Computed values

| Compound | Case | Theory | Remark | Oxygen-17 quadrupolar coupling C_Q [MHz] | η (EFG) |
|---|---|---|---|---|---|
| InGaZnO₄ in the amorphous state | O atom (bonded to 1 Ga and 2 Zn; 3.18 Å from the defect) at an O vacancy holding one H (charge +1; as H on metal; the missing O was bonded to 3 In and 1 Zn; nearest metals Zn at 1.8 Å, In at 2.2 Å, In at 2.3 Å, In at 2.5 Å and Zn at 3.0 Å) | r²SCAN | such values missed their lab check; a learned potential made the glass | 3.23 | 0.11 |